DFT results

Within DFT-HSE06, warwickite-type MgScO4B is found to have a theoretical smallest valence-to-conduction band separation at the same k-point of 6.43 eV.

Ag7Ga6Te13 [C2] was studied in DFT-r2SCAN, where its theoretical band gap equals 0.00 eV.

A Co-on-Ni substitution in AlNi2KO6 [#63] was studied in the study of a defect (r2SCAN, against HSE06's band edges), where its defect formation energy at mid-gap under the most favorable growth conditions equals 0.70 eV.

Within DFT-r2SCAN, Al2K2Sb2O9 [#165] is found to have a ρ_calc of 4.37 g/cm³ and an atomisation energy per atom of 4.74 eV/atom.